First-principles data

pristine MgO(100), surface Mg atom (bonded to 3 O, and to F of the adsorbate; 0.6 Å above the adsorbate-free surface's top heavy atom) beside reacted F2 (split into 2 × F (on Mg)), adsorbed at a surface density of 0.71 × 10¹⁴ per cm² by PBEsol ΔSCF on r2SCAN+rVV10 geometries (remark: its lab check passed, but had no case like this; other products may be lower) → core-level Mg 2p3/2 binding-energy shift (relative to the substrate's own line) 1.20 eV
adatom of Au on the S face of free-standing Janus 2H-WSSe monolayer by HSE (remark: not checked against measurements) → formation energy when neutral (from fcc Au) 2.51 eV